crystal; space group; case; functional; result
L12 Ni3Pd; No. 221; no spin; DFT-PBE; mean Fermi velocity ⟨vF⟩ 1.280 10⁵ m/s
cubic LaSnAlTiO6; No. 216; -2.4% uniaxial strain along [001]; DFT-PBEsol; "volumetric mass density 6.344 g/cm3; mean nearest-neighbour (NN) spacing 2.048 angstrom; d_min(Sn–first shell) 2.693 angstrom; d_max from Sn to its first coordination shell 2.735 angstrom; average lateral strain 0.745 %"
A15 Nb3Ge; Pm-3n; -; DFT-r2SCAN; formation enthalpy -0.33 eV atom⁻¹
monoclinic YSc2InN4; No. 10; +0.5% uniaxial strain along [001]; DFT-PBE; mean atomic volume 12.8 A^3/atom
tetragonal LiLaBi2O7; No. 119; +1.8% shear strain between [100] and [001]; PET-MAD-S 1.6 (machine-learned potential); "energy relative to the unstrained structure 0.366 meV atom⁻¹; τ_shear 0.467 GPa"
rhombohedral Li2MnV3O8; No. 160; -; DFT-PBEsol; formation enthalpy -2.28 eV atom⁻¹
orthorhombic Ni4As3Bi; No. 25; -1.5% uniaxial strain along [100]; DFT-PBE; "lattice parameter a 3.701 angstrom; b 5.152 angstrom; unit-cell edge length c 6.668 angstrom; volumetric mass density 8.729 g/cm3; mean nearest-neighbour (NN) spacing 2.456 angstrom; d_min(As–first shell) 2.400 angstrom"
orthorhombic Nb3MoN4; No. 25; -; PET-OMat-S (machine-learned potential); mean atomic volume 10.9 A^3/atom